Calculated properties

Within optB88-vdW, monoclinic PbAuNaTe₂ in No. 13 is found to have a hole eff. mass (directional harmonic avg.) of 0.503 mₑ.